gaseous IrCp⁻, anion of: (cyclopentadienyl)iridium / ωB97M-V//ωB97X-D3(BJ) / ground-state spin multiplicity 4
gaseous Ir(CNMe)⁻, anion of: (methyl isocyanide)iridium / ωB97M-V//ωB97X-D3(BJ) / ground-state spin multiplicity 1
gaseous Ru(iPr-amd)2, iPr-amd: N,N'-diisopropylacetamidinato / ωB97M-V//PBE0-D3(BJ) / ground-state spin multiplicity 3
gaseous SiF(OSiH3), name: fluoro(siloxo)silicon / ωB97M-V//ωB97X-D3(BJ) / ground-state spin multiplicity 1
gaseous V(SH)⁺, cation of: (sulfanyl)vanadium / ωB97M-V//ωB97X-D3(BJ) / ground-state spin multiplicity 4
gaseous RuI, name: ruthenium monoiodide / ωB97M-V//ωB97X-D3(BJ) / ground-state spin multiplicity 4
gaseous IrOI2⁻, anion of: diiodooxoiridium / ωB97M-V//ωB97X-D3(BJ) / ground-state spin multiplicity 3
gaseous FeH(CO)⁺, cation of: carbonylhydridoiron / ωB97M-V//ωB97X-D3(BJ) / ground-state spin multiplicity 5
gaseous IrF3(OH), name: trifluoro(hydroxo)iridium / ωB97M-V//ωB97X-D3(BJ) / ground-state spin multiplicity 4
gaseous TaCl2(OH), name: dichloro(hydroxo)tantalum / ωB97M-V//ωB97X-D3(BJ) (remark: a ground state's spin is unsure; spin-contaminated) / ground-state spin multiplicity 1
gaseous CrF⁻, anion of: chromium monofluoride / ωB97M-V//ωB97X-D3(BJ) / ground-state spin multiplicity 5
gaseous Ir(dmae)⁻, anion of: (2-dimethylaminoethoxo)iridium / ωB97M-V//ωB97X-D3(BJ) (remark: a ground state's spin is unsure) / ground-state spin multiplicity 4